Formula; Space group; Case; Functional; Remark; Result
Hg2P3Cl; C2/c, monoclinic; F at the Cl position; r2SCAN with HSE06 band edges; -; "ε(0/2-) − E_v 1.73 eV; E_c − ε(0/2-) 0.01 eV"
Pb2(BO3)Br; P321; Bi on Pb's site; hybrid DFT (HSE06); -; "ε(+/-) − E_v 3.19 eV; E_c − ε(+/-) 1.09 eV"
BaSr2Ga4; Immm; (011) surface, ending in Ba over Sr; DFT (r2SCAN); -; workfunction 2.24 eV
NaP15; P-1, triclinic; Si at the P position, Wyckoff 2i, at 0.34 0.69 0.93 in direct coordinates; r2SCAN+rVV10 with HSE06 band edges; further charges may be stable; "ε(0/-) − E_v 0.93 eV; E_c − ε(0/-) 1.11 eV"